Computed values

Formula & Space group & Functional & Result \\
\hline
hexagonal Sm₇Rh₃ intermetallic & No. 186 & DFT-r2SCAN & shear modulus 19.8 GPa; Young's modulus 52.8 GPa; Poisson ratio 0.33; density 8.36 g/cm³; hydrostatic bulk modulus 52.8 GPa; universal anisotropy index 0.15 \\
Ca2Pd2Cd & Immm & DFT-r2SCAN & elastic constant (C11) 113 GPa; elastic constant (C12) 70.8 GPa; elastic constant (C13) 41.9 GPa; elastic constant (C22) 112 GPa; elastic constant (C23) 33.0 GPa; elastic constant (C33) 86.7 GPa \\
ZrTiCSb & P-6m2 & DFT-r2SCAN & absorption of a small sphere in water (400 to 700 nm) 17 μm²/μm³; absorption of a small sphere in water (700 to 1350 nm) 5.5 μm²/μm³ \\
tetragonal manganese iron tin nitride Mn₂FeSnN & No. 123 & DFT-r2SCAN & resistivity times mean free path along worst axis 18.5 ×10⁻¹⁶ Ω m²; spin polarisation of current 30 % \\